Q: What does DFT-HSE06 give for a (V_O + 2H) defect near the interface of orthorhombic Hf₀.₅Zr₀.₅O₂(100) on an amorphous SiO₂ layer (offset 5.9 Å from interface no. 1 toward the interior of the orthorhombic Hf₀.₅Zr₀.₅O₂) (remark: one site in one model; the passivant doesn't stay bonded at the defect; not checked against measurements)?
A: The binding energy (positive if bound) relative to 2 separate atoms of interstitial H 6.2 Å into the orthorhombic Hf0.5Zr0.5O2 (Fermi level at the VBM of orthorhombic Hf0.5Zr0.5O2) is -0.24 eV.